Calculated properties

* IrSi (space group Pnma), neutral silicon vacancy: optB86b-vdW on r2SCAN geometries (remark: not checked against measurements) formation energy (against bulk Si) 3.47 eV
* α-quartz SiO2 (space group P3221), Hf on Si's site next to S on O's site, in its lowest form at each charge: HSE06 (remark: the supercell may bias an open shell's anisotropy; not checked against measurements) lowest principal value of the elastic dipole (positive if it expands the crystal) (charge +1, Fermi level at the valence band top) -2.8 eV, middle principal value of the elastic dipole (positive if it expands the crystal) (charge +1, Fermi level at the valence band top) 3.3 eV, highest principal value of the elastic dipole (positive if it expands the crystal) (charge +1, Fermi level at the valence band top) 13.2 eV
* bare (110)-oriented tungsten surface, surface W atom (bonded to 10 W, and to O of the adsorbate; level with the adsorbate-free surface's top heavy atom; one of 3 alike) beside intact adsorbed OH, surface coverage 0.88 nm⁻²: RPBE ΔSCF on r2SCAN+rVV10 geometries (remark: its lab check passed, but had no case like this) core-level W 4f7/2 binding energy (from the Fermi level, calibrated to one measured line) 31.36 eV, core-level W 4f7/2 binding-energy shift (relative to the substrate's own line) -0.03 eV
* wurtzite BeO (space group P63mc), Pd on Be's site: DD-RSH-CAM (remark: this charge state isn't settled) distance from the Pd atom to its nearest neighbour, O (charge +3) 1.83 Å, displacement of the Pd atom from the lattice site (charge +3) 0.27 Å, distance from the Pd atom to its nearest neighbour, O (charge +2) 1.92 Å, displacement of the Pd atom from the lattice site (charge +2) 0.23 Å, distance from the Pd atom to its nearest neighbour, O (charge +1) 1.94 Å, displacement of the Pd atom from the lattice site (charge +1) 0.28 Å